DFT results

With r²SCAN, we obtain for an In atom (bonded to 6 O at 2.05 to 2.65 Å) in amorphous InGaO_x (In/Ga = 1/5) (pristine structure from quench run 5) (remark: such values missed their lab check, which had only other elements; a learned potential made the glass) a ¹¹⁵In C_Q of 395 MHz and a quadrupolar asymmetry parameter ηQ of 0.20.

With r²SCAN, we obtain for an In atom (bonded to 6 O at 2.07 to 2.48 Å) in amorphous InGaO_x (In/Ga = 1/1) (pristine structure from quench run 5) (remark: such values missed their lab check, which had only other elements; a learned potential made the glass) a ¹¹⁵In C_Q of 160 MHz and a quadrupolar asymmetry parameter ηQ of 0.38.

Calculations on an In atom (bonded to 6 O and 1 H; to 6 O without the defect; 2.15 Å from the defect) at interstitial H (charge -1; as H on metal; nearest metals In at 1.8 Å, In at 2.1 Å, In at 2.3 Å, In at 2.8 Å and In at 3.5 Å) in amorphous InGaO_x (In/Ga = 3/1) with HSE06 on r²SCAN geometries (remark: such values missed their lab check, which had only other elements; a learned potential made the glass; usually not the lowest form at this charge) yield a ¹¹⁵In C_Q of -335 MHz.

With LAK on r²SCAN geometries, we obtain for an In atom (bonded to 5 O and 1 H; to 5 O without the defect; 2.05 Å from the defect) at an O vacancy holding one H (charge +1; as H on metal; the missing O was bonded to 2 In and 2 Zn; nearest metals In at 1.8 Å, In at 2.1 Å, Zn at 2.4 Å, Zn at 2.7 Å and Zn at 2.9 Å) in non-crystalline In–Ga–Zn oxide with [In]:[Ga]:[Zn] = 5:1:6 (remark: such values missed their lab check, which had only other elements; a learned potential made the glass; includes a lasting rearrangement of the glass) a ¹¹⁵In C_Q of 188 MHz.